LAK on r2SCAN geometries predicts that a Ga atom (bonded to 4 O; 2.73 Å from the defect) at an O vacancy holding two H (charge 0; as two H on metals; the missing O was bonded to 2 In and 1 Zn; nearest metals In at 2.1 Å, In at 2.1 Å, Zn at 2.2 Å, In at 3.2 Å and Zn at 3.2 Å) in non-crystalline In–Ga–Zn oxide with [In]:[Ga]:[Zn] = 5:1:3 (remark: such values missed their lab check; a learned potential made the glass) has a ⁷¹Ga NMR quadrupolar coupling parameter C_Q of 15.0 MHz.

r2SCAN with semicore states gives a Ga atom (bonded to 4 O at 1.81 to 1.93 Å) in a-InGaZnO₄ at a low density of 4.75 g/cm³ (defect-free, melt-quenched sample 1) (remark: such values missed their lab check; a learned potential made the glass) a ⁷¹Ga NMR quadrupolar coupling parameter C_Q of 19.8 MHz.